Computed values

Y<sub>5</sub>Sc<sub>3</sub>C<sub>2</sub>N<sub>2</sub>S<sub>4</sub> [Cm] was studied in LDA (remark: doubtful: it includes the strain energy of another functional's geometry), where its alloy formation enthalpy from the P2/m parent compounds Y<sub>4</sub>CNS<sub>2</sub> and Sc<sub>4</sub>CNS<sub>2</sub> equals 34.58 meV atom⁻¹.
Within vdW-DF2, Co2PtNiAl2 [P4mm] is found to have a net magnetization of 0.22 μB/atom.
Within r2SCAN, ZrNb<sub>4</sub>VIr<sub>2</sub> [P-4m2] is found to have an average volume per atom of 16.9 Å3/atom.
A neutral Re vacancy (V<sub>Re</sub>) in Rb<sub>2</sub>ReBr<sub>6</sub> [Fm-3m] (calculated in a cell of 36 atoms) was studied in HSE06 (remark: not the ground state), where its total magnetization of the cell equals 11 μB and its highest spin moment of any atom equals 1.863 μB.
BaTaNO<sub>2</sub> [Imma] was studied in MACE-MPA-0 (machine-learned potential), where its enthalpy of formation equals -2.48 eV/atom.
Mg4ZrTi3O12 [P-1] was studied in PBEsol, where its bulk modulus B<sub>0</sub> equals 187 GPa.
The (10-10) surface of Pb<sub>5</sub>CdS<sub>6</sub> [P-3m1] (7.1 Å thick layer) was studied in PBEsol, where its ionization potential equals 5.05 eV.
Within r2SCAN-L, a neutral Ti-on-Pt antisite (next to 2 Pt, 8 Si and 4 W) in TiWPt2Si4 [P4/mmm] (32-atom cell, from the pure elements) (remark: doubtful: it includes the strain energy of another functional's geometry) is found to have a formation energy of 0.67 eV.
Within PBEsol, the (010) surface of Au<sub>2</sub>GeBi<sub>2</sub> [P-1] (6.0 Å thick layer) is found to have a surface formation energy of 0.48 J/m².
Be substituting for Li in Li2O [Fm-3m] (1 in 32) was studied in PBEsol+SOC (remark: doubtful: the moment doesn't fit the electron count, so bands are partly filled on this k-mesh), where its total magnetization of the cell equals 0.702 μB and its highest spin moment of any atom equals 0.007 μB.
Within HSE06, Zr<sub>3</sub>Co<sub>8</sub>Ni [Cm] is found to have a mean density of states in a window of roughly ±0.4 eV centred on E<sub>F</sub> of 0.413 states/eV per atom, a spin polarization ratio near the Fermi energy of 7.72 % and a highest spin moment of any atom of 1.998 μB.
Co on the Pt site (Co<sub>Pt</sub>) in Mg<sub>6</sub>PtIn<sub>2</sub> [P31m] (substitution level 1/6) was studied in r2SCAN, where its cell length a equals 8.040 Å, its lattice parameter c equals 3.369 Å, its avg. dopant–NN distance (11 neighbors) equals 2.809 Å and its lattice volume change on a per-atom basis equals -0.719 %.
Within B3LYP, MgHg<sub>2</sub>Te<sub>3</sub> [P3m1] is found to have a calculated max. energy gap near E<sub>F</sub> of 0.744 eV and a calculated HOMO-LUMO gap of 0.744 eV.
A (001) slab of Ti<sub>2</sub>Co (~10 Å thick ({100} of the parent cubic lattice), outermost Ti replaced by V) was studied in PBEsol (remark: doubtful), where its mean density of states in a window of roughly ±0.2 eV centred on E<sub>F</sub> equals 1.440 states/eV per atom and its highest spin moment of any atom equals 1.503 μB.
A 2D sheet of MgMoF<sub>6</sub> [C2/m] (2 monolayers) was studied in HSE06+D3, where its mean nearest-neighbour (NN) spacing equals 1.959 Å, its thickness excluding van der Waals radii equals 6.745 Å and its mean interlayer spacing ⟨d⟩ equals 4.312 Å.
Within r2SCAN+D3(BJ), a neutral H vacancy (V<sub>H</sub>) (site 1 of 3) in Be<sub>2</sub>H<sub>3</sub>BO<sub>5</sub> [P1] (calculated in a cell of 33 atoms) (remark: doubtful: the result may have an error that comes from the set-up or the analysis) is found to have a highest spin moment of any atom of 0.292 μB.